Calculated properties

crystal; system; functional; remark; result
bare α-quartz SiO2(0001) closed by siloxane bridges; "etch step (*O)3SiF + HCl(g) → (*O)2SiClF + *OH (HCl breaking the Si-O back bond; once the site has reacted with 1 HF), 1.44 nm² cell"; transition-state theory on r²SCAN+rVV10; this method missed its lab check on barriers; "log base 10 of the number of barrier crossings per second per open site from the gas at 25 °C and 1 Torr -17.2; log base 10 of the number of barrier crossings per second per open site from the gas at 250 °C and 1 Torr -8.9; log base 10 of the number of barrier crossings per second per open site from the gas at 600 °C and 1 Torr -4.4; log10 of the elementary-step rate constant in s⁻¹ from the adsorbed state at T = 25 °C -11.9; log10 of the elementary-step rate constant in s⁻¹ from the adsorbed state at T = 250 °C -2.2"
Si(100)-(2×1) passivated with one Cl per dimer atom (two per dimer); "etch step (*O)2(*SiCl)SiCl + Cl(g) → (*O)2SiCl2 + *SiCl• (Cl• breaking the Si-Si dimer bond; O inserted in two of its back bonds), 1.18 nm² cell"; transition-state theory on HSE06-D3(BJ)//r²SCAN+rVV10 with a ωB97M-V cluster correction; "r2SCAN+rVV10 missed its lab check on barriers; a lower path may exist; its electronic state is in doubt; semilocal DFT tends to lower or remove radicals' barriers; without the halogen atom's spin-orbit coupling"; "log10 of the rate in s⁻¹ at which a free site reacts over the barrier with the gas at 1 Torr, 25 °C -3.1; log10 of the rate in s⁻¹ at which a free site reacts over the barrier with the gas at 1 Torr, 250 °C 0.1; log10 of the rate in s⁻¹ at which a free site reacts over the barrier with the gas at 1 Torr, 600 °C 1.9"
otherwise H-terminated Ge(001)-(2×1); reaction Si2Cl6(g) → Si2Cl5* + Cl* (dissociative adsorption) at the two atoms of one dimer (bare Ge and bare Ge), 2.56 nm² cell; transition-state theory on rev-vdW-DF2//r²SCAN+rVV10; "r2SCAN+rVV10 missed its lab check on barriers; a barrierless path may exist"; "decadic logarithm of the rate per available site in 1/s, from the gas phase over the barrier, at 1 Torr and 300 °C -0.2; decadic logarithm of the rate per available site in 1/s, from the gas phase over the barrier, at 1 Torr and 400 °C -0.1; decadic logarithm of the rate per available site in 1/s, from the gas phase over the barrier, at 1 Torr and 500 °C 0.0; log10 k_ads→TS (k in s⁻¹) at 300 °C 8.2; log10 k_ads→TS (k in s⁻¹) at 400 °C 8.8; log10 k_ads→TS (k in s⁻¹) at 500 °C 9.2"
clean GaAs(110) surface; "reaction H2O(g) → OH* + H* (dissociative adsorption; OH goes to the Ga atom and H to the As atom) at two bonded surface atoms (bare Ga and bare As), 1.35 nm² cell"; transition-state theory on HSE06-D3(BJ)//r²SCAN+rVV10; r2SCAN+rVV10 missed its lab check on barriers; "decadic logarithm of the rate per available site in 1/s, from the gas phase over the barrier, at 1 Torr and 400 °C -2.2; decadic logarithm of the rate per available site in 1/s, from the gas phase over the barrier, at 1 Torr and 550 °C -1.3; decadic logarithm of the rate per available site in 1/s, from the gas phase over the barrier, at 1 Torr and 700 °C -0.6; log10 k_ads→TS (k in s⁻¹) at 400 °C 2.0; log10 k_ads→TS (k in s⁻¹) at 550 °C 4.0; log10 k_ads→TS (k in s⁻¹) at 700 °C 5.4"
amorphous Si3N4 with 4.3 NH2 and 4.3 NH per nm²; "etch step (*N)SiF3 + H2O(g) → *NH + SiF3(OH)(g) (H2O breaking the last Si-N back bond; once the site has reacted with 2 HF), at the Si that starts bonded to F at 1.58, F at 1.58, F at 1.58 and N at 1.67 Å, whose 1.67 Å bond breaks, 1.16 nm² cell"; transition-state theory on HSE06-D3(BJ)//r²SCAN+rVV10; "r2SCAN+rVV10 missed its lab check on barriers; a lower path may exist; its edge-sharing tetrahedra may be unusually reactive; one patch of a glass that a learned potential made; one site of one small amorphous model; the surface is metastable, as it has a lower form"; "log base 10 of the number of barrier crossings per second per open site from the gas at 25 °C and 1 Torr -14.0; log base 10 of the number of barrier crossings per second per open site from the gas at 250 °C and 1 Torr -7.3; log base 10 of the number of barrier crossings per second per open site from the gas at 600 °C and 1 Torr -3.6; log10 of the elementary-step rate constant in s⁻¹ from the adsorbed state at T = 25 °C -9.8; log10 of the elementary-step rate constant in s⁻¹ from the adsorbed state at T = 250 °C -0.7; log10 of the elementary-step rate constant in s⁻¹ from the adsorbed state at T = 600 °C 4.2"
hydroxylated Al2O3(0001) of the α phase, with 15.3 bridging OH groups per nm²; reaction O-H* + Si3H8 → O-SiH2(SiH3)* + SiH4 (first ligand exchange), 1.37 nm² cell; transition-state theory on r²SCAN+rVV10; this method missed its lab check on barriers; "decadic logarithm of the rate of passage over the barrier (s⁻¹ per empty site) starting from gas at 1 Torr and 100 °C -13.5; decadic logarithm of the rate of passage over the barrier (s⁻¹ per empty site) starting from gas at 1 Torr and 200 °C -10.7; decadic logarithm of the rate of passage over the barrier (s⁻¹ per empty site) starting from gas at 1 Torr and 300 °C -8.8; decadic logarithm of the rate of passage over the barrier (s⁻¹ per empty site) starting from gas at 1 Torr and 400 °C -7.5; log10 surface reaction rate constant (s⁻¹, from the adsorbed state, 100 °C) -7.7; log10 surface reaction rate constant (s⁻¹, from the adsorbed state, 200 °C) -3.6"
OH/H-terminated Si0.5Ge0.5(100) (OH on Si and H on Ge in each dimer, alternating sides of the row); etch step (*Ge)2(*GeH)Si(OH) + H2O(g) → (*Ge)2Si(OH)2 + *GeH2 (H2O breaking the Si-Ge dimer bond), at the Si that starts bonded to O at 1.66, Ge at 2.39, Ge at 2.39 and Ge at 2.46 Å, whose 2.46 Å bond breaks, 1.22 nm² cell; transition-state theory on r²SCAN+rVV10; "this method missed its lab check on barriers; one random arrangement of the alloy"; "log base 10 of the number of barrier crossings per second per open site from the gas at 25 °C and 1 Torr -10.0; log base 10 of the number of barrier crossings per second per open site from the gas at 250 °C and 1 Torr -4.8; log base 10 of the number of barrier crossings per second per open site from the gas at 600 °C and 1 Torr -1.9; log10 of the elementary-step rate constant in s⁻¹ from the adsorbed state at T = 25 °C -8.5; log10 of the elementary-step rate constant in s⁻¹ from the adsorbed state at T = 250 °C 0.5; log10 of the elementary-step rate constant in s⁻¹ from the adsorbed state at T = 600 °C 5.3"